First-principles data

According to r2SCAN+rVV10 with HSE06 band edges, Cr at the Mg position in spinel MgEr2Se4 (Δμ at the growth limit of lowest defect ΔHf) has an E_f(q = +2, EF = E_VBM) of 0.07 eV, an E_f(q = +1, EF = E_VBM) of 0.20 eV, an E_f(q = 0, EF = E_VBM) of 0.92 eV and an E_f(q = -1, EF = E_VBM) of 2.66 eV.